Simulation summary

According to DFT-r2SCAN, tetragonal Bi2CaO6 (P4_2/mnm, #136) has a F_vib(50 K) of 59 meV per atom, a F_vib(100 K) of 57 meV per atom, a F_vib(200 K) of 46 meV per atom, a F_vib(298 K) of 27 meV per atom, a F_vib(600 K) of -69 meV per atom and a F_vib(1000 K) of -252 meV per atom.
At the DFT-r2SCAN level, tetragonal HfNbO4 (I4_1md, #109) shows a F_vib(50 K) of 61 meV per atom, a F_vib(100 K) of 60 meV per atom, a F_vib(200 K) of 49 meV per atom, a F_vib(298 K) of 31 meV per atom, a F_vib(600 K) of -61 meV per atom and a F_vib(1000 K) of -239 meV per atom.
At the DFT-r2SCAN level, Sr2Bi2Ti2OF2 (I4/mmm) shows a F_vib(50 K) of 35 meV per atom, a F_vib(100 K) of 31 meV per atom, a F_vib(200 K) of 12 meV per atom, a F_vib(298 K) of -17 meV per atom, a F_vib(600 K) of -148 meV per atom and a F_vib(1000 K) of -380 meV per atom.
According to DFT-r2SCAN, double perovskite LiO6ReSr2 (I4/m, #87) has a F_vib(50 K) of 61 meV per atom, a F_vib(100 K) of 59 meV per atom, a F_vib(200 K) of 47 meV per atom, a F_vib(298 K) of 27 meV per atom, a F_vib(600 K) of -71 meV per atom and a F_vib(1000 K) of -256 meV per atom.